Simulation summary

OH-terminated amorphous SiO<sub>2</sub> (4.1 OH nm⁻²), band of the rock of CH3 bonded to Si (the 2nd highest in wavenumber of 3 such; one mode per cell) at the reacting site after the step O-H* + O-SiMe2(NMe2)* → (O)2SiMe2* + HNMe2 (earlier: SiMe2(NMe2)2 binds at O-H and loses NMe2 as HNMe2), simulation cell of 1.5 nm² by r2SCAN+rVV10 (remark: not checked against measurements; one small patch, and a learned potential made the glass; the product may have lower forms) -> infrared intensity (per cell, field normal to the surface) 0.0 km/mol
Si(001)-(2×1):H surface (termination intact outside the sites involved), band of the symmetric C-H stretch of CH3 bonded to Ge (one mode per cell) at the reacting site after the step SiH3CH3(g) → SiH3* + CH3* (at neighbouring atoms of two dimers in one row (bare Ge and bare Ge)), simulation cell of 2.4 nm² by r2SCAN+rVV10 (remark: not checked against measurements; the product may have lower forms) -> infrared intensity (per cell, field normal to the surface) 3.1 km/mol